| Compound | Case | Functional | Remark | Initial-state ⟨EB(defect) − EB(no defect)⟩ for the O 1s level of the same atoms [eV] |
|---|---|---|---|---|
| amorphous InGaZnO4 of low density (4.75 g/cm³) | 8 O atoms (those within 4 Å of the defect) at an O vacancy holding one H (charge +1; as H on metal; the missing O was bonded to 2 In and 1 Ga; nearest metals Ga at 1.9 Å, In at 2.1 Å, In at 2.5 Å, Ga at 3.3 Å and In at 3.7 Å) | r²SCAN | not checked against measurements; a learned potential made the glass; without the cell's charged background, about 0.2 eV higher per unit of positive charge | 0.38 |